Q: What does VASP (PBEsol) give for SnSe containing 10^17.5 Na atoms/cm³, grown at 300 °C and anion richness 1 (0 = anion-poor, 1 = anion-rich) (remark: an upper limit)?
A: The log10 of the compensating charge per cm³ is 12.

Task: estimate the DFT code (r²SCAN) result for GaSe–30% InSe solid solution with 10^16.3 cm⁻³ Cd doping, grown at 510 °C (anion share 1) (remark: an upper limit).
Answer: log10 of the compensating charge per cm³ 12

Task: estimate the VASP (PBEsol) result for sodium-doped SnS with a dopant concentration of 10^18.15 cm⁻³, annealed at 275 °C after growth at 400 °C, an anion share of 1 and a hydrogen partial pressure of 10^−2.5 bar (remark: hydrogen from H2 or its compound with the anion, whichever gives it the lower chemical potential; an upper limit).
Answer: log10 of the compensating charge per cm³ 12

Task: estimate the HSE (25% exact exchange in Si, 33% in Ge) defect energies with mass action result for Ga-doped Si (10^19.3 cm⁻³) grown at 900 °C (remark: an upper limit).
Answer: log10 of the compensating charge per cm³ 12